Computed values

## Cu$_{2}$ZnO$_{4}$ [I4$_{1}$/amd]
r²SCAN+U results
ΔH$_{f}$: -0.88 eV per atom